SrRuO3/t-KNbO3 (P4mm)/SrRuO3 (001) junction with SrO-terminated electrodes at zero bias (short circuit), 17 cation planes thick, ending in NbO2, cubic perovskite SrRuO3 strained to fit the film, abrupt single-domain model, at the interface that the polarization points away from by r²SCAN+rVV10 (remark: not checked against measurements) → N_contacts/A for Nb(film)–O(electrode) 6.3 per nm², d_min(Nb_film–O_electrode) 2.00 angstrom, mean contact distance d(Nb_film–O_electrode) 2.00 angstrom, N_contacts/A for O(film)–Sr(electrode) 25.4 per nm², d_min(O_film–Sr_electrode) 2.84 angstrom, mean contact distance d(O_film–Sr_electrode) 2.84 angstrom